Simulation summary

HSE06 predicts that orthorhombic Cs₂RuF₂I₂Br₂ (Fmmm, no. 69) (remark: doubtful: the cell and its end members may not have kept one structure) has an excess enthalpy over a mechanical mixture of I4/mmm Cs₂RuF₂Br₄ and I4/mmm Cs₂RuF₂I₄ of 2.630 meV/atom.